trigonal ordered Mo₀.₅W₀.₅Se₁.₅Te₀.₅ in P3m1 was studied in HSE06+D3(BJ), where its formation energy equals -0.57 eV per atom.